Task: estimate the N12-SX result for orthorhombic Ba2ZnAsSb (Cmc2_1, No. 36).
Answer: calculated band gap 0.56 eV

Q: What does DFT (LDA) give for FeB-type MnB (spins up-up-down-down)?
A: The calculated band gap is 0.00 eV.
In the lab, MnB (Pnma) shows a band gap of 0 eV (a metal, no gap).